Simulation summary

L12 Mg3In [Pm-3m] by PBEsol => D(E) averaged from about 0.2 eV below to about 0.2 eV above E_F 0.399 states/eV per atom, mean Fermi speed 10.41 10⁵ m/s, polarization-averaged intraband plasma energy 7.954 eV, ρ_0λ averaged over transport directions 9.161 10⁻¹⁶ Ω m²
TiSiC2 [P3m1], +2% biaxial strain in the (0001) plane, other dimensions held by PET-OMat-S (machine-learned potential) (remark: without LO-TO splitting) => highest phonon wavenumber at q = 0 (without LO–TO splitting) 692 1/cm